Calculated properties

Q: What does r2SCAN+rVV10 give for CF4 adsorbed on bare Pt(111) (coverage 0.94 per nm², intact)?
A: The shortest non-bonded adsorbate F to surface Pt distance is 3.21 Å and the largest C-F bond length change upon adsorption is 0.002 Å.